Calculated properties

PBEsol on r2SCAN+rVV10 geometries predicts that rutile TiO₂ codoped with 1 In_Ti and 1 F_O per 16 f.u. (stress-free Cm structure, most stable atomic arrangement found, ideal rutile cell setting (a ≤ b)) (remark: not checked against measurements) has a ⟨Z*_aa⟩ of O of -2.99 e, an average O Born charge Z* parallel to b of -2.99 e, an average c-axis Born charge of oxygen of -3.66 e, a ⟨Z*_aa⟩ of F of -1.74 e, an average F Born charge Z* parallel to b of -1.74 e and an average c-axis Born charge of fluorine of -1.71 e.
PBEsol on r2SCAN+rVV10 geometries gives perovskite SrTiO3 with 2 Na for Sr and 2 Nb for Ti in 8 formula units (one quasi-random cell, stress-free, space group P1, pseudocubic axes a ≤ b ≤ c) (remark: not checked against measurements; functionals give different space groups) a ⟨Z*_aa⟩ of O of -3.17 e, an average O Born charge Z* parallel to b of -3.05 e and an average c-axis Born charge of oxygen of -3.14 e.
PBEsol on r2SCAN+rVV10 geometries gives rutile-type TiO₂ with 4 Zn and 8 Ta substituted on the Ti sublattice per 12-formula-unit cell (most stable configuration found, fully relaxed, P42/mnm symmetry, ideal rutile axes, a ≤ b) (remark: not checked against measurements) a ⟨Z*_aa⟩ of O of -2.81 e, an average O Born charge Z* parallel to b of -2.81 e and an average c-axis Born charge of oxygen of -3.10 e.
PBEsol on r2SCAN+rVV10 geometries predicts that perovskite-phase PbTiO₃ ((111) film, in-plane biaxial strain of 0%, s.g. Cm, pseudocubic lattice vectors a ≤ b ≤ c) (remark: not checked against measurements) has a ⟨Z*_aa⟩ of O of -3.34 e, an average O Born charge Z* parallel to b of -3.34 e and an average c-axis Born charge of oxygen of -3.02 e.
PBEsol on r2SCAN+rVV10 geometries gives Zr-site co-substituted BaZrO₃ perovskite (1 In + 1 Ta, 8-f.u. cell) (lowest-energy configuration found, zero stress, space group P1̄, pseudocubic axes with a ≤ b ≤ c) (remark: not checked against measurements; its symmetry isn't settled) a ⟨Z*_aa⟩ of O of -2.89 e, an average O Born charge Z* parallel to b of -2.89 e and an average c-axis Born charge of oxygen of -2.89 e.
PBEsol on r2SCAN+rVV10 geometries gives perovskite-phase KTaO₃ ((111) film, in-plane biaxial strain of +2%, s.g. Cm, pseudocubic lattice vectors a ≤ b ≤ c) (remark: not checked against measurements) a ⟨Z*_aa⟩ of O of -3.23 e, an average O Born charge Z* parallel to b of -3.23 e and an average c-axis Born charge of oxygen of -3.18 e.
PBEsol on r2SCAN+rVV10 geometries predicts that rock-salt CaO with 8 Be for Ca in 16 formula units (one quasi-random cell, stress-free, space group P1, pseudocubic axes a ≤ b ≤ c) (remark: not checked against measurements; the rock-salt cell is probably only metastable; the rock-salt cell is partly reconstructed) has a ⟨Z*_aa⟩ of O of -1.95 e, an average O Born charge Z* parallel to b of -1.94 e and an average c-axis Born charge of oxygen of -2.09 e.